DFT (r2SCAN) predicts that PbNi(BO3)2 (R-3) (start: r²SCAN) has a starting DFT (r2SCAN) gap for G0W0 of 1.53 eV.
DFT (r2SCAN) gives barium manganate(V) (R3̄m) (start: r²SCAN) a starting DFT (r2SCAN) gap for G0W0 of 1.96 eV.
DFT (r2SCAN) gives Ni2GeO4 (Fd-3m) (start: r²SCAN) a starting DFT (r2SCAN) gap for G0W0 of 2.37 eV.
DFT (r2SCAN) predicts that MgV₂O₅ (Cmcm) (start: r²SCAN) has a starting DFT (r2SCAN) gap for G0W0 of 1.69 eV.